compound  system  method  remark  I-Si bond length of the adsorbed species [Å]  Si-H bond length of the adsorbed species [Å]
SiH<sub>2</sub>I<sub>2</sub> on Si-terminated PtSi(011) (cell axes b < a < c) pre-covered with 15.8 Si/nm²  1.58 nm² of surface per periodic cell  rev-vdW-DF2  the search may have missed a lower arrangement of the layer  2.46  1.49
SiH<sub>2</sub>I<sub>2</sub> adsorbed on the Si-terminated Mo<sub>3</sub>Si(110) surface precovered with 8.9 Si atoms/nm²  1.35 nm² of surface per periodic cell  rev-vdW-DF2  -  2.46  1.49